Computed values

According to DFT-r2SCAN, MgNb2S4 (magnesium niobium sulfide) (space group Pnnm) has a stiffness matrix element C11 of 204 GPa, a stiffness matrix element C12 of 47.2 GPa, a stiffness matrix element C13 of 57.9 GPa, a stiffness matrix element C22 of 147 GPa, a stiffness matrix element C23 of 44.6 GPa and a stiffness matrix element C33 of 206 GPa.
At the r2SCAN+rVV10 shifted to the HSE06 gap level, C8H6O2 (space group P21/c) shows an index of refraction for b-polarized light (589 nm) of 1.64, a n(589 nm) at 8° from the a axis of 1.86 and a refractive index at 589 nm nearly normal to the ab plane of 2.10.
At the DFT-r2SCAN level, barium hexahydroxostannate (space group P21/c) shows a principal component of the electric field gradient at the barium site of 8.71 ×10²¹ V/m², an electric field gradient asymmetry η at the barium nucleus of 0.11, an unsigned quadrupole coupling constant (QCC) of Ba of 49.7 MHz and a highest NQR transition frequency for Ba of 24.9 MHz.
At the DFT-r2SCAN level, the Mg-Zn-Al compound MgZnAl14 (space group Amm2) shows a ΔE_f of 0.05 eV/atom.
According to r2SCAN+rVV10 shifted to the HSE06 gap, Ba2Se3S (space group P1) has a long-wavelength index of refraction of 2.42, a high-frequency dielectric constant of 5.87, a refractive index n (λ = 589 nm) of 2.97, a birefringence Δn at long wavelengths of 0.751, a Δn(589 nm) of 1.665 and a photon energy at which the direct absorption coefficient reaches 1 μm⁻¹ of 2.10 eV.
According to DFT-r2SCAN, Ba2CuTeO6 (space group I4/mmm) has an electron effective mass of 2.20 mₑ.
At the DFT-r2SCAN level, the Sc-Mg-Pd compound ScMg3Pd2 (space group Pmc21) shows a Sc 3d contribution to N(E_F) in states per eV per Sc atom of 1.17 and a Pd 4d contribution to N(E_F) in states per eV per Pd atom of 0.12.
At the DFT-r2SCAN level, manganese mononitride (space group P-1) shows a density-of-states mass of conduction electrons of 1.7 mₑ, an effective density of states in the conduction band at 300 K of 5.7e+19 per cm³, an energy separation to the next conduction band of the same spin of 0.15 eV, an effective mass (holes) of 1.3 mₑ, a m_h* (DOS) of 3.5 mₑ and an effective valence band density of states (300 K) of 1.6e+20 per cm³.